DFT results

LDA gives TaTi4Al5 (P4/mmm) (remark: doubtful: it includes the strain energy of another functional's geometry) a formation energy of -0.38 eV atom⁻¹.